Calculated properties

AgNdBaTe2Se (space group #63) | r2SCAN+rVV10 | ΔE(VB1–VB2): 0.00 eV
Nb3SBr3Cl4 (space group P3m1) | r2SCAN+rVV10 | ΔE(VB1–VB2): 0.00 eV